Computed values

Q: What does r2SCAN+rVV10 give for a C atom (bonded to 2 O and C) of intact adsorbed acetic acid on a-HfO$_{2}$ (6.7 F/nm²) (coverage 0.84 per nm²) (remark: one small patch, and a learned potential made the glass; the surface is metastable, as it has a lower form; at best metastable, as a reacted form is lower; a bond of the surface opens)?
A: The shortest bond length C-O is 1.24 Å, the longest bond length C-O is 1.30 Å, the bond length C-C is 1.48 Å and the height above the adsorbate-free surface's top heavy atom is 0.4 Å.

Q: What does r²SCAN give for hydrogen interstitial (H_i) in amorphous SnO$_{2}$ (mean over sites) (remark: a learned potential made the glass; not checked against measurements; the RPA puts such levels lower in energy)?
A: The transition level below conduction band (+1/-1, counting only the hydride at -1) is -1.62 eV.

Task: estimate the r2SCAN+rVV10 result for a free-standing Hf$_{0.5}$Zr$_{0.5}$O$_{2}$ slab (parent phase: monoclinic P21/c, orientation: (001), cation layers: 6) (Hf and Zr in alternate planes, with 2 HF taken up on each face per 27 Å² cell) (remark: the same calculation in HSE06 missed its lab check; sensitive to the arrangement of H; the k-mesh can miss a band edge).
Answer: ionisation energy (from the bulk band edge, face with the lower vacuum level) 7.44 eV

Task: estimate the r2SCAN ΔSCF on HSE06 geometries result for an O atom (bonded to 3 Ga at 1.88 to 1.98 Å; 2.3 Å from the defect's centre; 4.1 Å into the amorphous InGaZnO4 from the interface) at N on O's site with added H (charge +5; spin moment 1 μB; 3.7 Å into the amorphous InGaZnO4 from the interface) in a stack of amorphous Al$_{2}$O$_{3}$ film on amorphous InGaZnO$_{4}$ (remark: atoms' shifts narrowly missed their lab check; one small model of the interface; the mean of any spin-split line; includes a wider rearrangement of the stack; an unsure alignment; atoms move off their sites).
Answer: core-level O 1s binding-energy shift (relative to the same atom without the defect) 1.20 eV

Task: estimate the r²SCAN result for N substituting for O, with H added, near the a-HfO$_{2}$/a-In$_{2}$O$_{3}$ interface (0.6 Å into the amorphous In2O3 from interface 1) (remark: one site in one model; includes a wider rearrangement of the stack; a lower state of another sort isn't counted; the passivant doesn't stay bonded at the defect; an unsure charge correction; its depth differs with its charge; not checked against measurements).
Answer: binding energy (positive if bound) relative to a free H atom (charge +5 before and after) 3.09 eV, binding energy (positive if bound) relative to a free H atom (Fermi level at the VBM of amorphous In2O3) 4.70 eV, binding energy (positive if bound) relative to a free H atom (Fermi level at mid-gap of amorphous In2O3) 4.14 eV and binding energy (positive if bound) relative to a free H atom (Fermi level at the CBM of amorphous In2O3) 3.58 eV

Task: estimate the HSE result for Mg substituting for Si (Mg$_{Si}$) in 3C-SiC (F$\bar{4}$3m) (net spin 2 μB at charge 0 and 1 μB at charge -1) (remark: such energies were too low in their lab check).
Answer: vertical emission energy if radiative (electron capture at charge 0) 1.05 eV, vertical photoionization energy (electron release from charge -1) 1.73 eV, vertical emission energy if radiative (hole capture at charge -1) 0.49 eV and vertical photoionization energy (hole release from charge 0) 1.18 eV

Task: estimate the DD-r2SCAN result for the Cd–S complex (Cd$_{Ga}$–S$_{P}$) in zincblende GaP (in its lowest form at each charge) (remark: not checked against measurements).
Answer: relaxation volume (charge 0) 9.3 Å³, slope of the formation energy with tensile biaxial strain in the (001) plane (charge 0) -60 meV/%, slope of the formation energy with tensile strain under uniaxial stress along [110] (charge 0, minimum over orientations) -33 meV/% and slope of the formation energy with tensile strain under uniaxial stress along [110] (charge 0, maximum over orientations) -26 meV/%

Q: What does PBE0-D3(BJ)/SMD//B3LYP-D4 with no outer waters give for the reaction [Hf(OH)$_{6}$]²⁻ + C$_{6}$H$_{6}$O$_{3}$ ⇌ [Hf(C$_{6}$H$_{5}$O$_{3}$)(OH)$_{5}$]²⁻ + H$_{2}$O in aqueous solution (ligand, in any protonation state: maltolate) (remark: not checked against measurements, and ωB97M-V/SMD's mean absolute error on binding constants is 9.3 log units)?
A: The log10 of the equilibrium constant at 25 °C is 4.3.

Q: What does HSE06 on r2SCAN geometries give for an O atom (bonded to 3 In and 1 Ga; 3.93 Å from the defect) at an O vacancy holding one H (charge +1; as H on metal; the missing O was bonded to 3 In and 1 Ga; nearest metals In at 2.0 Å, In at 2.1 Å, Ga at 2.1 Å, In at 2.7 Å and Ga at 3.7 Å) in amorphous In-Ga oxide (In:Ga = 3:1) (remark: such values missed their lab check; a learned potential made the glass)?
A: The quadrupole coupling C_Q of ¹⁷O is -2.39 MHz.

Q: What does ωB97M-V/SMD//B3LYP-D4 give for the hydrolysis of the Si–F bond of Si(OH)$_{3}$-F in water (6 further explicit waters, in pure water, associative path) (remark: this method missed its lab check)?
A: The electronic energy of the reactant complex relative to the separated reactants is -58.9 kJ/mol, the electronic energy of the first transition state relative to the separated reactants (Si-O forms) is -35.9 kJ/mol, the electronic energy of the first intermediate relative to the separated reactants (adduct) is -38.9 kJ/mol, the electronic energy of the second transition state relative to the separated reactants (H transfer) is -22.0 kJ/mol, the electronic energy of the second intermediate relative to the separated reactants (adduct) is -23.3 kJ/mol and the electronic energy of the third transition state relative to the separated reactants (Si-F breaks) is -0.6 kJ/mol.

Task: estimate the r²SCAN result for cleavage along a (100) plane decorated with B interstitials in TiN (Fm$\bar{3}$m) (2.79 B per nm² or 1 per 4 primitive cells of the plane, neutral cell, cut between atomic planes 2.12 Å apart, with Ti and N outermost on both sides, with B in the crystal before cleaving).
Answer: Bader charge of B 1.71 e, shortest B-N distance 1.491 Å and expansion normal to the sheet 0.15 Å

Task: estimate the GGA-PBEsol result for the band of the symmetric Ru-C stretch of CH bonded to two C and Ru (one mode per cell) at the reacting site after the step O-H* + Ru(EtCp)2 → O-Ru(EtCp)* + EtCpH on hydroxyl-terminated α-Al$_{2}$O$_{3}$(0001) (15.3 μ-OH/nm²) (1.4 nm² cell) (remark: not checked against measurements; the product may have lower forms; less sure, as it couples to atoms that were held).
Answer: infrared intensity (per cell, field normal to the surface) 2.3 km/mol

Q: What does r2SCAN+rVV10 give for the band of the scissor of SiH2 bonded to two Si (mixed with the antisymmetric deformation of SiH3 bonded to Si; one mode per cell) at the reacting site after the step Si2H6(g) → Si2H5* + H* (at the two atoms of one dimer (bare Si and bare Si)) on clean (001) surface of Si$_{0.5}$Ge$_{0.5}$, 2×1-reconstructed (2.5 nm² cell) (remark: the product may have lower forms)?
A: The share of the named motion in the band is 78 %.

Q: What does ωB97M-V/SMD//B3LYP-D4 with 12 explicit outer waters give for the aqueous species Sc(C$_{6}$H$_{5}$O$_{7}$)(OH)(H$_{2}$O)$_{3}$⁻ (capped trigonal prismatic, singlet, ligand bound by 1 alcohol OH and 2 carboxyl O, protonated at coordinated alcohol O; ligand, in any protonation state: citrate)?
A: The total intrinsic atomic orbital charge on the outer waters is -0.22 e.

Task: estimate the vdW-DF2 result for O2 adsorbed on bare Nb(110) (coverage 0.81 per nm², reacted: split into 2 × O (on Nb), 1 O-O bond opened) (remark: the same calculation in r2SCAN+rVV10 missed its lab check).
Answer: reactive adsorption energy from the gas (negative if exothermic) -9.80 eV

Q: What does HSE06 on r2SCAN geometries give for an O atom (bonded to 2 In and 1 Ga; to 3 In and 1 Ga without the defect; 2.47 Å from the defect) at an O vacancy with one H 4.1 Å away (charge -1; as H on metal; the missing O was bonded to 1 In and 2 Ga; the metals nearest to the vacant site are In at 1.6 Å, In at 1.6 Å, In at 2.9 Å, In at 3.2 Å and Ga at 3.5 Å) in amorphous In-Ga oxide (In:Ga = 2:1) (remark: such values missed their lab check; a learned potential made the glass; metals trap two of the electrons, and in HSE06 such forms are almost never as stable as charge +1)?
A: The quadrupole coupling C_Q of ¹⁷O is 5.12 MHz.